Calculated properties

rev-vdW-DF2 run on clean Si(001)-2×1, band of the Si-H stretch of SiH bonded to three Si (one mode per cell) at the reacting site after the step SiH3CH3(g) → SiH2CH3* + H* (at the two atoms of one dimer (bare Si and bare Si)), 2.4 nm² cell (remark: the product may have lower forms) finished: harmonic normal-mode frequency = 2072 cm-1
ωB97X-D3(BJ) run on gaseous CoF2Cl⁻, quartet, anion of: chlorodifluorocobalt finished: harmonic normal-mode frequency no. 1 of 6 counted from the lowest = 99 cm-1, harmonic normal-mode frequency no. 2 of 6 counted from the lowest = 122 cm-1, harmonic normal-mode frequency no. 3 of 6 counted from the lowest = 125 cm-1, harmonic normal-mode frequency no. 4 of 6 counted from the lowest = 326 cm-1, harmonic normal-mode frequency no. 5 of 6 counted from the lowest = 506 cm-1, harmonic normal-mode frequency no. 6 of 6 counted from the lowest = 556 cm-1
r2SCAN meta-GGA run on monoclinic hafnium(IV) oxide (P2₁/c), Sn–O complex (Sn(Hf)–Oᵢ), charge +2, C1 symmetry, local vibrational mode: the only one (remark: its lab check passed, but had no case like this; may lie within the host's longitudinal optical band) finished: mode frequency (harmonic) = 836 cm-1
r2SCAN+rVV10 run on amorphous SiO2 with 4.1 OH per nm², band of the antisymmetric C-H stretch of CH3 bonded to Si (4 modes per cell) at the reacting site before the step O-H* + O-SiMe2(NMe2)* → (O)2SiMe2* + HNMe2 (earlier: SiMe2(NMe2)2 binds at O-H and loses NMe2 as HNMe2), 1.5 nm² cell (remark: such values missed their lab check in r2SCAN+rVV10; one small patch, and a learned potential made the glass) finished: harmonic freq. (intensity-weighted avg.) = 3100 cm-1, band position with Morse anharmonic correction = 2974 cm-1, ν̃_harm with H replaced by ²H = 2293 cm-1
ωB97X-D3(BJ) run on gaseous RuOBr2⁻, doublet, anion of: dibromooxoruthenium finished: harmonic normal-mode frequency no. 1 of 6 counted from the lowest = 62 cm-1, harmonic normal-mode frequency no. 2 of 6 counted from the lowest = 94 cm-1, harmonic normal-mode frequency no. 3 of 6 counted from the lowest = 167 cm-1, harmonic normal-mode frequency no. 4 of 6 counted from the lowest = 222 cm-1, harmonic normal-mode frequency no. 5 of 6 counted from the lowest = 294 cm-1, harmonic normal-mode frequency no. 6 of 6 counted from the lowest = 1062 cm-1
PBEsol at r2SCAN's lattice run on θ-aluminum(III) oxide, vacancy–H complex (V(O)–Hᵢ), charge -1, at a 3-fold site of O, Cs symmetry, local vibrational mode: the 2nd highest of 3 finished: mode frequency (harmonic) = 1640 cm-1
r2SCAN meta-GGA run on MgO (Fm-3m), B on Mg's site next to interstitial H, charge +2, Cs symmetry, local vibrational mode: the highest of 7, mainly a stretch of O-H finished: mode frequency (harmonic) = 3552 cm-1, ω_harm (defect H → D) = 2585 cm-1, ω_harm (¹⁶O→¹⁸O, one O at 0.97 Å from defect H) = 3540 cm-1
RPBE at r2SCAN's lattice run on β-Si3N4 (P63/m), B on Si's site next to P on Si's site, charge 0, C1 symmetry, local vibrational mode: the highest of 6, mostly of atoms other than the defect's P and B, in a phonon gap (remark: its lab check passed, but had no case like this) finished: mode frequency (harmonic) = 835 cm-1
r2SCAN meta-GGA run on 4H-carborundum (P6₃mc), O–O complex (Oᵢ–Oᵢ), 4H polytype, charge 0, Cs symmetry, local vibrational mode: the highest of 4 finished: mode frequency (harmonic) = 1166 cm-1, harmonic vibrational wavenumber after ¹⁶O → ¹⁸O substitution of both defect O atoms = 1138 cm-1, harmonic LVM frequency ω with ¹³C instead of ¹²C at one C neighbor 1.39 Å from the defect O atom = 1142 cm-1
PBEsol at r2SCAN's lattice run on monoclinic zirconium(IV) oxide, Sc–H complex (Sc(Zr)–Hᵢ), charge 0, C1 symmetry, local vibrational mode: the 3rd highest of 3, a bend or wag of H across its bond to O (remark: may lie within the host's longitudinal optical band) finished: mode frequency (harmonic) = 850 cm-1
RPBE at r2SCAN's lattice run on HfZrO4 (Pc), Ta on Hf's site next to interstitial H, polar orthorhombic phase, Hf and Zr in alternate (001) planes, charge -2, C1 symmetry, local vibrational mode: the highest of 3 finished: mode frequency (harmonic) = 1842 cm-1
DFT (PBEsol) run on Ge(001)-2×1 surface without adsorbates, band of the Si-H stretch of SiH3 bonded to Si (the lower in wavenumber of 2 such; one mode per cell) at the reacting site after the step Si2H6(g) → Si2H5* + H* (at neighbouring atoms of two dimers in one row (bare Ge and bare Ge)), lateral cell size 2.6 nm² (remark: the product may have lower forms) finished: harmonic normal-mode frequency = 2033 cm-1
ωB97X-D3(BJ) run on gaseous IrHCl2⁻, doublet, anion of: dichlorohydridoiridium finished: harmonic normal-mode frequency no. 1 of 6 counted from the lowest = 97 cm-1, harmonic normal-mode frequency no. 2 of 6 counted from the lowest = 120 cm-1, harmonic normal-mode frequency no. 3 of 6 counted from the lowest = 333 cm-1, harmonic normal-mode frequency no. 4 of 6 counted from the lowest = 334 cm-1, harmonic normal-mode frequency no. 5 of 6 counted from the lowest = 504 cm-1, harmonic normal-mode frequency no. 6 of 6 counted from the lowest = 2440 cm-1
HSE06 at r2SCAN's lattice run on gallium mononitride (GaN), Be–O complex (BeGa–ON), charge 0, C3v symmetry, local vibrational mode: the 3rd highest of 4, 2-fold degenerate, in a phonon gap (remark: its lab check passed, but had no case like this) finished: mode frequency (harmonic) = 464 cm-1
RPBE at r2SCAN's lattice run on beta-Ga2O3 (C2/m), C on O's site next to Ge on Ga's site, charge -1, at a 4-fold site of O and a 4-fold site of Ga, Cs symmetry, local vibrational mode: the only one, mainly a stretch of Ge-C (remark: its lab check passed, but had no case like this) finished: mode frequency (harmonic) = 950 cm-1
ωB97X-D3(BJ) run on gaseous ICl3⁻, doublet, anion of: iodine trichloride finished: harmonic normal-mode frequency no. 1 of 6 counted from the lowest = 65 cm-1, harmonic normal-mode frequency no. 2 of 6 counted from the lowest = 99 cm-1, harmonic normal-mode frequency no. 3 of 6 counted from the lowest = 118 cm-1, harmonic normal-mode frequency no. 4 of 6 counted from the lowest = 212 cm-1, harmonic normal-mode frequency no. 5 of 6 counted from the lowest = 265 cm-1, harmonic normal-mode frequency no. 6 of 6 counted from the lowest = 285 cm-1